Sn3Zr5P (P6_3/mcm, No. 193), r2SCAN structure
functional: HSE06 + Boltzmann transport with a constant relaxation time
remark: the same calculation in r2SCAN missed its lab check on Hall coefficients for a constant mean free path; a component's sign depends on the scattering that is assumed
ordinary RH (B ∥ a, B → 0, 295 K): 6.14 ×10⁻¹⁰ m³/C
295 K low-field ordinary Hall coefficient (B along c, electrons negative, holes positive): -3.84 ×10⁻¹⁰ m³/C
direction-averaged initial slope dρ_H/dB of the ordinary Hall resistivity at 295 K (negative if electron-like): 2.81 ×10⁻¹⁰ m³/C

Co3ZrB2 (R-3m, No. 166), r2SCAN structure
functional: r2SCAN + Boltzmann transport with a constant mean free path
remark: this method missed its lab check; the bands' parts of the mean Hall coefficient nearly cancel, so unequal scattering could change even its sign; so anisotropic that a polycrystal's value can lie far from the mean
ordinary RH (B ∥ a, B → 0, 295 K): 3.90 ×10⁻¹⁰ m³/C
295 K low-field ordinary Hall coefficient (B along c, electrons negative, holes positive): -3.93 ×10⁻¹⁰ m³/C
direction-averaged initial slope dρ_H/dB of the ordinary Hall resistivity at 295 K (negative if electron-like): 1.29 ×10⁻¹⁰ m³/C

InNb2C MAX phase, r2SCAN structure
functional: r2SCAN + spin-orbit coupling + Boltzmann transport with a constant mean free path
remark: the same calculation in r2SCAN missed its lab check
ordinary RH (B ∥ a, B → 0, 295 K): -1.24 ×10⁻¹⁰ m³/C
295 K low-field ordinary Hall coefficient (B along c, electrons negative, holes positive): 0.311 ×10⁻¹⁰ m³/C
direction-averaged initial slope dρ_H/dB of the ordinary Hall resistivity at 295 K (negative if electron-like): -0.722 ×10⁻¹⁰ m³/C

Sr2LiGe3 (Fddd, No. 70), r2SCAN structure, axes a < b < c
functional: r2SCAN + Boltzmann transport with a constant mean free path
remark: this method missed its lab check; its Fermi surface is small, so slight doping could change this greatly; the bands' parts of the mean Hall coefficient nearly cancel, so unequal scattering could change even its sign; so anisotropic that a polycrystal's value can lie far from the mean
ordinary RH (B ∥ a, B → 0, 295 K): 126 ×10⁻¹⁰ m³/C
ordinary Hall coefficient R0 at 295 K in a weak field parallel to b (negative for electron-like carriers): 69.0 ×10⁻¹⁰ m³/C
295 K low-field ordinary Hall coefficient (B along c, electrons negative, holes positive): -134 ×10⁻¹⁰ m³/C
direction-averaged initial slope dρ_H/dB of the ordinary Hall resistivity at 295 K (negative if electron-like): 20.2 ×10⁻¹⁰ m³/C

NbS (P-6m2, No. 187), r2SCAN structure
functional: r2SCAN + Boltzmann transport with a constant relaxation time
remark: this method missed its lab check on Hall coefficients for a constant mean free path
ordinary RH (B ∥ a, B → 0, 295 K): -0.780 ×10⁻¹⁰ m³/C
295 K low-field ordinary Hall coefficient (B along c, electrons negative, holes positive): -2.06 ×10⁻¹⁰ m³/C
direction-averaged initial slope dρ_H/dB of the ordinary Hall resistivity at 295 K (negative if electron-like): -1.21 ×10⁻¹⁰ m³/C

rock-salt LaTe (Fm-3m), r2SCAN structure
functional: r2SCAN + Boltzmann transport with a constant mean free path
remark: this method missed its lab check; without dispersion, so weakly bound layers or chains may lie too far apart
ordinary RH (295 K, B → 0): -3.29 ×10⁻¹⁰ m³/C

Pd4Zr3 (R-3, No. 148), r2SCAN structure
functional: r2SCAN + Boltzmann transport with a constant relaxation time
remark: this method missed its lab check on Hall coefficients for a constant mean free path; a component's sign depends on the scattering that is assumed
ordinary RH (B ∥ a, B → 0, 295 K): 3.05 ×10⁻¹⁰ m³/C
295 K low-field ordinary Hall coefficient (B along c, electrons negative, holes positive): -2.23 ×10⁻¹⁰ m³/C
direction-averaged initial slope dρ_H/dB of the ordinary Hall resistivity at 295 K (negative if electron-like): 1.29 ×10⁻¹⁰ m³/C

AlLaGe (I4_1md, No. 109), r2SCAN structure
functional: HSE06 + Boltzmann transport with a constant relaxation time
remark: the same calculation in r2SCAN missed its lab check on Hall coefficients for a constant mean free path; its Fermi surface is small, so slight doping could change this greatly; this method found a gap on its coarse mesh, which may be false
ordinary RH (B ∥ a, B → 0, 295 K): -80.0 ×10⁻¹⁰ m³/C
295 K low-field ordinary Hall coefficient (B along c, electrons negative, holes positive): 157 ×10⁻¹⁰ m³/C
direction-averaged initial slope dρ_H/dB of the ordinary Hall resistivity at 295 K (negative if electron-like): -1.12 ×10⁻¹⁰ m³/C

Cu2GeS3 (Imm2, No. 44), r2SCAN structure, axes a < c < b
functional: r2SCAN + spin-orbit coupling + Boltzmann transport with a constant relaxation time
remark: the same calculation in r2SCAN missed its lab check on Hall coefficients for a constant mean free path; its Fermi surface is small, so slight doping could change this greatly; it has a gap, or nearly one, in some functional, so may be no metal; a component's sign depends on the scattering that is assumed; so anisotropic that a polycrystal's value can lie far from the mean
ordinary RH (B ∥ a, B → 0, 295 K): -1410 ×10⁻¹⁰ m³/C
ordinary Hall coefficient R0 at 295 K in a weak field parallel to b (negative for electron-like carriers): -336 ×10⁻¹⁰ m³/C
295 K low-field ordinary Hall coefficient (B along c, electrons negative, holes positive): -1260 ×10⁻¹⁰ m³/C
direction-averaged initial slope dρ_H/dB of the ordinary Hall resistivity at 295 K (negative if electron-like): -1000 ×10⁻¹⁰ m³/C

Re7B3 (P6_3mc, No. 186), r2SCAN structure
functional: r2SCAN + spin-orbit coupling + Boltzmann transport with a constant relaxation time
remark: the same calculation in r2SCAN missed its lab check on Hall coefficients for a constant mean free path; a component's sign depends on the scattering that is assumed
ordinary RH (B ∥ a, B → 0, 295 K): 0.218 ×10⁻¹⁰ m³/C
295 K low-field ordinary Hall coefficient (B along c, electrons negative, holes positive): -4.37 ×10⁻¹⁰ m³/C
direction-averaged initial slope dρ_H/dB of the ordinary Hall resistivity at 295 K (negative if electron-like): -1.31 ×10⁻¹⁰ m³/C

Al5Ba3 (P6_3/mmc, No. 194), r2SCAN structure
functional: r2SCAN + spin-orbit coupling + Boltzmann transport with a constant relaxation time
remark: the same calculation in r2SCAN missed its lab check on Hall coefficients for a constant mean free path; the mean Hall coefficient's sign depends on the scattering that is assumed
ordinary RH (B ∥ a, B → 0, 295 K): 1.97 ×10⁻¹⁰ m³/C
295 K low-field ordinary Hall coefficient (B along c, electrons negative, holes positive): -12.5 ×10⁻¹⁰ m³/C
direction-averaged initial slope dρ_H/dB of the ordinary Hall resistivity at 295 K (negative if electron-like): -2.85 ×10⁻¹⁰ m³/C

MAX-phase GaTi2N, r2SCAN structure
functional: PBEsol + Boltzmann transport with a constant mean free path
remark: the same calculation in r2SCAN missed its lab check
ordinary RH (B ∥ a, B → 0, 295 K): -3.16 ×10⁻¹⁰ m³/C
295 K low-field ordinary Hall coefficient (B along c, electrons negative, holes positive): -4.20 ×10⁻¹⁰ m³/C
direction-averaged initial slope dρ_H/dB of the ordinary Hall resistivity at 295 K (negative if electron-like): -3.51 ×10⁻¹⁰ m³/C

TaN (P-62m), r2SCAN structure
functional: r2SCAN + spin-orbit coupling + Boltzmann transport with a constant mean free path
remark: the same calculation in r2SCAN missed its lab check; the mean Hall coefficient's sign depends on the scattering that is assumed
ordinary RH (B ∥ a, B → 0, 295 K): -0.543 ×10⁻¹⁰ m³/C
295 K low-field ordinary Hall coefficient (B along c, electrons negative, holes positive): -3.18 ×10⁻¹⁰ m³/C
direction-averaged initial slope dρ_H/dB of the ordinary Hall resistivity at 295 K (negative if electron-like): -1.42 ×10⁻¹⁰ m³/C

Zn5Y (P6/mmm, No. 191), r2SCAN structure
functional: r2SCAN + Boltzmann transport with a constant relaxation time
remark: this method missed its lab check on Hall coefficients for a constant mean free path
ordinary RH (B ∥ a, B → 0, 295 K): 2.21 ×10⁻¹⁰ m³/C
295 K low-field ordinary Hall coefficient (B along c, electrons negative, holes positive): 3.52 ×10⁻¹⁰ m³/C
direction-averaged initial slope dρ_H/dB of the ordinary Hall resistivity at 295 K (negative if electron-like): 2.65 ×10⁻¹⁰ m³/C

half-Heusler AgMgSb, r2SCAN structure
functional: HSE06 + Boltzmann transport with a constant relaxation time
remark: the same calculation in r2SCAN missed its lab check on Hall coefficients for a constant mean free path; without dispersion, so weakly bound layers or chains may lie too far apart; the mean Hall coefficient's sign depends on the scattering that is assumed
ordinary RH (295 K, B → 0): -4.03 ×10⁻¹⁰ m³/C

Ir3Y2Ge5 (Ibam, No. 72), r2SCAN structure, axes c < a < b
functional: r2SCAN + Boltzmann transport with a constant mean free path
remark: this method missed its lab check; the bands' parts of the mean Hall coefficient nearly cancel, so unequal scattering could change even its sign
ordinary RH (B ∥ a, B → 0, 295 K): 2.84 ×10⁻¹⁰ m³/C
ordinary Hall coefficient R0 at 295 K in a weak field parallel to b (negative for electron-like carriers): -0.125 ×10⁻¹⁰ m³/C
295 K low-field ordinary Hall coefficient (B along c, electrons negative, holes positive): 8.68 ×10⁻¹⁰ m³/C
direction-averaged initial slope dρ_H/dB of the ordinary Hall resistivity at 295 K (negative if electron-like): 3.80 ×10⁻¹⁰ m³/C

L10 PtZn (P4/mmm), r2SCAN structure
functional: r2SCAN + Boltzmann transport with a constant mean free path
remark: this method missed its lab check
ordinary RH (B ∥ a, B → 0, 295 K): -0.125 ×10⁻¹⁰ m³/C
295 K low-field ordinary Hall coefficient (B along c, electrons negative, holes positive): 3.75 ×10⁻¹⁰ m³/C
direction-averaged initial slope dρ_H/dB of the ordinary Hall resistivity at 295 K (negative if electron-like): 1.17 ×10⁻¹⁰ m³/C

Ca2Os3B5 (C2), r2SCAN structure, axes b < c < a
functional: PBEsol + Boltzmann transport with a constant relaxation time
remark: the same calculation in r2SCAN missed its lab check on Hall coefficients for a constant mean free path; the mean Hall coefficient's sign depends on the scattering that is assumed
direction-averaged initial slope dρ_H/dB of the ordinary Hall resistivity at 295 K (negative if electron-like): 0.160 ×10⁻¹⁰ m³/C

Rh3CaB2 (P6/mmm, No. 191), r2SCAN structure
functional: PBEsol + Boltzmann transport with a constant relaxation time
remark: the same calculation in r2SCAN missed its lab check on Hall coefficients for a constant mean free path; a component's sign depends on the scattering that is assumed
ordinary RH (B ∥ a, B → 0, 295 K): 3.10 ×10⁻¹⁰ m³/C
295 K low-field ordinary Hall coefficient (B along c, electrons negative, holes positive): 3.84 ×10⁻¹⁰ m³/C
direction-averaged initial slope dρ_H/dB of the ordinary Hall resistivity at 295 K (negative if electron-like): 3.35 ×10⁻¹⁰ m³/C

D024 ZrPt3 (P63/mmc), r2SCAN structure
functional: HSE06 + Boltzmann transport with a constant mean free path
remark: the same calculation in r2SCAN missed its lab check; a component's sign depends on the scattering that is assumed; so anisotropic that a polycrystal's value can lie far from the mean
ordinary RH (B ∥ a, B → 0, 295 K): -11.1 ×10⁻¹⁰ m³/C
295 K low-field ordinary Hall coefficient (B along c, electrons negative, holes positive): 37.1 ×10⁻¹⁰ m³/C
direction-averaged initial slope dρ_H/dB of the ordinary Hall resistivity at 295 K (negative if electron-like): 4.98 ×10⁻¹⁰ m³/C

Hf3Ni4Ge4 (Immm), r2SCAN structure, axes a < b < c
functional: r2SCAN + spin-orbit coupling + Boltzmann transport with a constant relaxation time
remark: the same calculation in r2SCAN missed its lab check on Hall coefficients for a constant mean free path; so anisotropic that a polycrystal's value can lie far from the mean
ordinary RH (B ∥ a, B → 0, 295 K): 37.8 ×10⁻¹⁰ m³/C
ordinary Hall coefficient R0 at 295 K in a weak field parallel to b (negative for electron-like carriers): -0.794 ×10⁻¹⁰ m³/C
295 K low-field ordinary Hall coefficient (B along c, electrons negative, holes positive): 48.8 ×10⁻¹⁰ m³/C
direction-averaged initial slope dρ_H/dB of the ordinary Hall resistivity at 295 K (negative if electron-like): 28.6 ×10⁻¹⁰ m³/C

Pt2Ga3 (P-3m1), r2SCAN structure
functional: LAK + Boltzmann transport with a constant relaxation time
remark: the same calculation in r2SCAN missed its lab check on Hall coefficients for a constant mean free path
ordinary RH (B ∥ a, B → 0, 295 K): 4.58 ×10⁻¹⁰ m³/C
295 K low-field ordinary Hall coefficient (B along c, electrons negative, holes positive): 4.88 ×10⁻¹⁰ m³/C
direction-averaged initial slope dρ_H/dB of the ordinary Hall resistivity at 295 K (negative if electron-like): 4.68 ×10⁻¹⁰ m³/C

Tl3Lu (Pm-3m, No. 221), r2SCAN structure
functional: r2SCAN + Boltzmann transport with a constant relaxation time
remark: this method missed its lab check on Hall coefficients for a constant mean free path
ordinary RH (295 K, B → 0): -2.43 ×10⁻¹⁰ m³/C

hexagonal ZrP (P6_3/mmc, No. 194), r2SCAN structure
functional: LAK + Boltzmann transport with a constant mean free path
remark: the same calculation in r2SCAN missed its lab check
ordinary RH (B ∥ a, B → 0, 295 K): -13.1 ×10⁻¹⁰ m³/C
295 K low-field ordinary Hall coefficient (B along c, electrons negative, holes positive): -3.96 ×10⁻¹⁰ m³/C
direction-averaged initial slope dρ_H/dB of the ordinary Hall resistivity at 295 K (negative if electron-like): -10.0 ×10⁻¹⁰ m³/C